First-principles data

When an O atom (bonded to 2 In and 1 Zn; to 2 In, 1 Ga and 1 Zn without the defect; 2.17 Å from the defect) at interstitial H (charge +1; as a hydroxyl; nearest metals Zn at 2.5 Å, Zn at 2.5 Å, In at 2.8 Å, In at 2.8 Å and Ga at 2.9 Å) in low-density non-crystalline InGaZnO₄ (mass density 5.24 g/cm³) is calculated with r²SCAN (remark: such values missed their lab check; a learned potential made the glass; includes a lasting rearrangement of the glass), the nuclear quadrupole coupling constant C_Q of ¹⁷O is 2.55 MHz and the electric field gradient asymmetry parameter is 0.81.